{"formula": "clean W(110)", "case": "HfCl4 adsorbed on a full inhibitor layer of 1-octanethiol (bound by OctSH → C8H17S* + ½ H2; 6.1 per nm²), less one molecule per cell,, 1.48 nm² supercell", "xc": "optB88-vdW//r2SCAN+rVV10", "remark": "not checked against measurements", "molecular adsorption energy, E(surface + molecule) − E(surface) − E(molecule) [eV]": -0.42}
{"formula": "amorphous HfO2 surface with an OH density of 6.7 nm⁻²", "case": "HfCl4 adsorbed on a full inhibitor layer of dichlorodimethylsilane (bound by SiMe2Cl2 + H* → SiC2H6Cl* + HCl; 3.3 per nm²), 1.19 nm² supercell", "xc": "HSE06-D3(BJ)//r2SCAN+rVV10", "remark": "not checked against measurements; one patch of a glass that a learned potential made", "molecular adsorption energy, E(surface + molecule) − E(surface) − E(molecule) [eV]": -0.87}
{"formula": "methylated a-SiO2 (SiOCH model) with 2.8 Si-CH3 and 1.4 OH per nm²", "case": "triisobutylaluminium adsorbed on a full inhibitor layer of (dimethylamino)trimethylsilane (bound by SiMe3(NMe2) + H* → SiC3H9* + C2H7N; 0.7 per nm²), 1.45 nm² supercell", "xc": "r2SCAN+rVV10", "remark": "not checked against measurements; one patch of a glass that a learned potential made; the slab may have a lower form", "molecular adsorption energy, E(surface + molecule) − E(surface) − E(molecule) [eV]": -0.83}
{"formula": "clean Ru(0001)", "case": "Si(NCO)4 adsorbed, 1.01 nm² supercell", "xc": "RPBE//r2SCAN+rVV10", "remark": "not checked against measurements", "molecular adsorption energy, E(surface + molecule) − E(surface) − E(molecule) [eV]": 0.18}
{"formula": "bare (100) face of TiN", "case": "MoCl5 adsorbed on a full inhibitor layer of phenylphosphonic acid (bound by PhPO3H2 → PC6H6O3* + ½ H2; 4.5 per nm²), 1.78 nm² supercell", "xc": "r2SCAN+rVV10", "remark": "not checked against measurements; the adsorbed precursor is ionized, so this holds only at about one per cell", "molecular adsorption energy, E(surface + molecule) − E(surface) − E(molecule) [eV]": -1.94}
{"formula": "OH- and NH-terminated β-Si3N4(0001) (6.0 OH/nm², 6.0 NH/nm²)", "case": "MoCl5 adsorbed on a full inhibitor layer of bis(dimethylamino)dimethylsilane (bound by SiMe2(NMe2)2 + H* → SiC4H12N* + C2H7N; 2.0 per nm²), 1.50 nm² supercell", "xc": "rev-vdW-DF2//r2SCAN+rVV10", "remark": "not checked against measurements; the slab has a lower form", "molecular adsorption energy, E(surface + molecule) − E(surface) − E(molecule) [eV]": -0.60}
{"formula": "clean Cu(111)", "case": "bis(N,N'-diisopropylacetamidinato)manganese adsorbed, 1.48 nm² supercell", "xc": "rev-vdW-DF2//r2SCAN+rVV10", "remark": "this method missed its lab check on desorption; crowded by its periodic images; the adsorbed molecule has a nearly broken bond", "molecular adsorption energy, E(surface + molecule) − E(surface) − E(molecule) [eV]": -1.87}